DFT results

Within HSE, a Cl dopant on a S site in Ge6SSeTe4 [#156] (1 out of 4) (remark: doubtful: it includes the strain energy of another functional's geometry) is found to have a ΔE_sub of 0.28 eV. A La dopant on a Ba site in Ba2SrGa [#123] (1 out of 16) was studied in SevenNet-0 (machine-learned potential), where its ΔE_sub equals -0.02 eV. A Ta dopant on a Zr site in ZrCrNi4 [#216] (1 out of 4) was studied in HSE (remark: not the ground state; doubtful), where its ΔE_sub equals 0.90 eV. Within PET-OMat-S (machine-learned potential), a Tl dopant on an Al site in ZrIrNiAl [#216] (1 out of 8) is found to have a ΔE_sub of 2.12 eV. Within DFT-LDA, a Pb dopant on an As site in AsP [#11] (1 out of 16) (remark: doubtful: it includes the strain energy of another functional's geometry) is found to have a ΔE_sub of 0.29 eV. Within DFT-LDA, a Sn dopant on a Mg site (12-fold site) in MgB7 [#12] (1 out of 8) (remark: doubtful: it includes the strain energy of another functional's geometry) is found to have a ΔE_sub of 5.22 eV. Within HSE, a B dopant on a N site in Hf4MoC3N2 [#166] (1 out of 6) (remark: doubtful: it includes the strain energy of another functional's geometry) is found to have a ΔE_sub of 2.55 eV. Within DFT-LDA, a Si dopant on a Sb site in La3SbO3 [#2] (1 out of 4) (remark: doubtful: it includes the strain energy of another functional's geometry) is found to have a ΔE_sub of 1.84 eV. A Rb dopant on a Ba site in BaPtZn [#194] (1 out of 8) was studied in vdW-DF3-opt1, where its ΔE_sub equals 1.53 eV. Within r²SCAN+D3(BJ)+SOC, a Sc dopant on a Lu site in LuPdSn [#157] (1 out of 9) (remark: doubtful: it includes the strain energy of another functional's geometry) is found to have a ΔE_sub of 0.16 eV. A Sb dopant on a Ge site (site 2 of 13) in ordered Ge6.5Si0.5C [#1] (1 out of 26) was studied in PET-OMAD-S (machine-learned potential) (remark: doubtful: the cell isn't fully relaxed), where its ΔE_sub equals 0.52 eV. Within r²SCAN, As substituting for Si in La3FeAl3Si2 [P31m] (1 in 6) is found to have a ΔE_sub of -1.46 eV. An Ir dopant on a Rh site (next to 12 Rh) in TaRh7 [#225] (1 out of 28) was studied in PET-OMat-S (machine-learned potential), where its ΔE_sub equals -0.15 eV. A Ge dopant on a C site (5-fold site) in rhombohedral Al4C3 [#166] (1 out of 27) was studied in PBEsol+D3(BJ) (remark: doubtful: it includes the strain energy of another functional's geometry), where its ΔE_sub equals 4.16 eV. Within MACE-MPA-0 (machine-learned potential), an O dopant on a N site in GaAlNP [#115] (1 out of 8) is found to have a ΔE_sub of -2.25 eV. A Se dopant on a S site (site 8 of 8) in HfZr2TiS8 [#1] (1 out of 16) was studied in HSE06+D3(BJ) (remark: doubtful: the cell isn't fully relaxed), where its ΔE_sub equals 0.55 eV. A Ta dopant on a Ti site in TiNb2Ga2 [#127] (1 out of 6) was studied in r²SCAN+SOC (remark: doubtful: it includes the strain energy of another functional's geometry), where its ΔE_sub equals -0.06 eV. A Rb dopant on a Ba site (10-fold site) in Ba3AlO5 [#140] (1 out of 24) was studied in r²SCAN, where its ΔE_sub equals 4.69 eV. Cl substituting for O in LiBi3O4At2 [C2] (1 in 12) was studied in GGA-PBEsol (remark: doubtful), where its ΔE_sub equals 2.40 eV. Within r²SCAN+SOC, a Si dopant on a Ge site (4-fold site) in ZrCuGe2 [#129] (1 out of 16) (remark: doubtful: it includes the strain energy of another functional's geometry) is found to have a ΔE_sub of -0.09 eV. Within r²SCAN+D3(BJ)-ATM, a N dopant on an O site (next to 1 Nb and 2 Ru) in RuNbO4 [#113] (1 out of 16) is found to have a ΔE_sub of 2.50 eV. Within r²SCAN, an I dopant on a S site (site 2 of 3) in ordered PbS0.875Se0.125 [#65] (1 out of 14) (remark: doubtful) is found to have a ΔE_sub of 0.95 eV. Within r²SCAN, Ge substituting for Cu in chalcopyrite CuBSe2 [I-42d] (1 in 10) is found to have a ΔE_sub of 3.37 eV. Within r²SCAN+SOC, Ir substituting for V in B2 VRu [Pm-3m] (1 in 16) is found to have a ΔE_sub of -0.09 eV.